{"formula": "MnFeP2S6", "sg": "C2, no. 5", "xc": "rev-vdW-DF2", "magnetic moment per atom [μB per atom]": 0.78}
{"formula": "Cu3Sn", "case": "(0001) film, about 8 Å thick", "xc": "WC", "mean density of states in a window of roughly ±0.2 eV centred on EF [states/eV per atom]": 0.283}
{"formula": "(1 1 0) MnFe surface", "sg": "P4/mmm, no. 123", "case": "3.4 Å film", "xc": "LDA", "remark": "doubtful", "surface energy σ [J m⁻²]": 4.06}
{"formula": "PtNiGe2", "sg": "Pmc21", "case": "(010) surface, 6.0 Å film", "xc": "PBEsol", "average nearest-neighbor distance [angstrom]": 2.389, "slab thickness between the outermost nuclei [angstrom]": 4.507, "minimum distance between any two atoms [angstrom]": 2.372}